DFT results

Crystal & Symmetry & Method & Volume [Å³ per atom] \\
\hline
Ti₂SSeTe₂ & #6 & rVV10 & 24.7 \\